Ge5Si2C in Cmm2 was studied in PBEsol, where its density of states N(E) averaged over approximately EF ± 0.4 eV equals 0.134 states/eV per atom.
Within HSE06, a (11-20)-oriented surface of SnIn2Au2Pd3 in R3m (8.8 Å film) is found to have a calculated electronic band gap of 0.0 eV.
Within PET-OMat-S (machine-learned potential), Ga2Pd5Ba in Immm (remark: without LO-TO splitting) is found to have a top zone-centre optical mode of 245 cm-1.
Within MS-PBEl, ZrCoSi in Pnma (remark: doubtful: it includes the strain energy of another functional's geometry) is found to have an E_f of -0.8 eV/atom.
Within r2SCAN+D3(BJ), a Cd substitutional on Ga (site 3 of 3) in Ga7P6As in R3 (1 in 14) is found to have an energy of substitution of 1.8 eV.
Within PBEsol, the (100) surface of Mn2CrCGe in I4/mcm (5.2 Å film) (remark: doubtful) is found to have a workfunction of 4.1 eV.
Al substituting for B in La2Pd6B in R-3m (1 in 4) was studied in PBEsol, where its density of states N(E) averaged over approximately EF ± 0.4 eV equals 0.336 states/eV per atom.
Within PBEsol, a (100)-oriented surface of GaSr2SbP in P2_1/m (20.9 Å film) is found to have a workfunction of 3.1 eV.
Sn2Pd5 in Ibam was studied in r2SCAN, where its a-axis length equals 6.539 Å, its b-axis length equals 12.60 Å, its c-axis lattice parameter equals 5.702 Å, its ρ_calc equals 10.88 g/cm3, its mean distance to the closest neighbouring atom equals 2.697 Å and its shortest nearest-neighbor distance equals 2.677 Å.
Within PBEsol, a neutral vacant La site in LaCaSe2 in P4/mmm (32-atom cell, from the pure elements) is found to have an E_f of 2.3 eV.
As measured, bulk VCsO3 (Pbcm) has an optical gap of 3.37 eV (powder, indirect transition, Tauc plot). A (010)-oriented surface of VCsO3 in Pbcm (12.1 Å film) was studied in r2SCAN, where its calculated electronic band gap equals 3.3 eV.
Within PBEsol, a neutral Te-on-Se antisite in Pb2SeTe in Pmmn (32-atom cell, from the pure elements) is found to have an E_f of 0.4 eV.
Within SevenNet-l3i5 (machine-learned potential), a Zn substitutional on Al (site 1 of 7) in Al4Mo in Cm (1 in 24) is found to have an energy of substitution of 0.6 eV.
Within r2SCAN, W2Ti3ZrSi4 in Amm2 is found to have an E_f of -0.7 eV/atom.
Within r2SCAN+D3(BJ), As3SeS2Cl3 in R3 is found to have an effective mass of electrons of 0.42 m_0.
Within MS0, a neutral vacant Fe site (site 2 of 4) in AlFe8Ti3 in R3m (36-atom cell, from the pure elements) (remark: doubtful: it includes the strain energy of another functional's geometry) is found to have an E_f of 2.4 eV.